First-principles data

At the r2SCAN+rVV10 level, a wurtzite Al0.86Sc0.14N(0001) capacitor with W-terminated WN(0001) electrodes under short-circuit boundary conditions (8 cation planes thick, ordered alloy with zigzag chains of the rarer cation, NiAs-type WN strained to fit the film, abrupt single-domain model, at the interface that the polarization points away from) (remark: not checked against measurements) shows an areal density of contacts from the film's N to the electrode's W of 21.4 per nm², a shortest length of contacts from the film's N to the electrode's W of 2.12 Å, a mean length of contacts from the film's N to the electrode's W of 2.34 Å, an areal density of contacts from the film's Al to the electrode's W of 24.6 per nm², a shortest length of contacts from the film's Al to the electrode's W of 2.69 Å and a mean length of contacts from the film's Al to the electrode's W of 3.04 Å.